We ran r2SCAN on a (001)-oriented monoclinic ZnInGa surface in C2/m, #12 (17.9 Å slab) and found that its density of states N(E) averaged over approximately EF ± 0.2 eV is 0.369 states/eV per atom. We ran LDA on a (110)-oriented tetragonal Sc2Ag3 surface in I4/mmm, #139 (4.9 Å slab) and found that its density of states N(E) averaged over approximately EF ± 0.2 eV is 0.923 states/eV per atom. We ran HSE06 on MnFeSn4 in I422 and found that its density of states N(E) averaged over approximately EF ± 0.2 eV is 0.383 states/eV per atom, its spin polarization near EF is -12.72 % and its largest on-site spin moment is 3.647 μ_B. We ran r2SCAN on the (101) surface of CoGe2 in I4/mcm (5.6 Å film) and found that its density of states N(E) averaged over approximately EF ± 0.2 eV is 0.507 states/eV per atom. We ran HSE06 on a (11-20)-oriented rhombohedral BaNiCu2 surface in R3m, #160 (10.4 Å slab) and found that its density of states N(E) averaged over approximately EF ± 0.2 eV is 0.391 states/eV per atom. We ran PBEsol on a (10-10)-oriented hexagonal TiRhAs surface in P-62m, #189 (16.7 Å slab) and found that its density of states N(E) averaged over approximately EF ± 0.2 eV is 0.810 states/eV per atom. We ran BEEF-vdW on a (001)-oriented orthorhombic SrZnGa2 surface in Cmcm, #63 (10.1 Å slab) and found that its density of states N(E) averaged over approximately EF ± 0.2 eV is 0.708 states/eV per atom. When a (110)-oriented tetragonal Fe2PtPdNi2 surface in P4/mmm, #123 (7.4 Å slab) is calculated with WC, the density of states N(E) averaged over approximately EF ± 0.2 eV is 1.125 states/eV per atom, the spin polarization near EF is -60.78 % and the largest on-site spin moment is 3.146 μ_B. We ran HSE06 on the (001) surface of CoSn4 in I41/acd (5.8 Å film) (remark: doubtful) and found that its density of states N(E) averaged over approximately EF ± 0.2 eV is 0.591 states/eV per atom. We ran r2SCAN on a (11-20)-oriented rhombohedral BaNiSn2 surface in R-3m, #166 (4.3 Å slab) and found that its density of states N(E) averaged over approximately EF ± 0.2 eV is 0.830 states/eV per atom. When orthorhombic VPt2Pd6 in Fmmm, #69 is calculated with r2SCAN, the density of states N(E) averaged over approximately EF ± 0.2 eV is 1.021 states/eV per atom. When Fe2TlSe2 in I4/mmm is calculated with TM, the density of states N(E) averaged over approximately EF ± 0.2 eV is 0.499 states/eV per atom, the spin polarization near EF is 25.94 % and the largest on-site spin moment is 2.626 μ_B.